Ca4PBiCl2 (P2/m) by SevenNet-0+D3(BJ) (machine-learned potential) → bulk modulus B_0 40 GPa